At the r²SCAN level, Pt₅IrZr₂ (#55) shows a reflectance (450 nm) of 58 %, a reflectance (550 nm) of 53 %, a reflectance (633 nm) of 53 % and a reflectance (650 nm) of 54 %. According to r²SCAN, GaAgZr (#189) has a reflectance (450 nm) of 56 %, a reflectance (550 nm) of 55 %, a reflectance (633 nm) of 55 % and a reflectance (650 nm) of 55 %. At the r²SCAN level, ZnNi₂Zr₂ (#127) shows a reflectance (450 nm) of 50 %, a reflectance (550 nm) of 54 %, a reflectance (633 nm) of 54 % and a reflectance (650 nm) of 55 %. At the r²SCAN level, SnPaN (#129) shows a reflectance (450 nm) of 53 %, a reflectance (550 nm) of 54 %, a reflectance (633 nm) of 53 % and a reflectance (650 nm) of 53 %.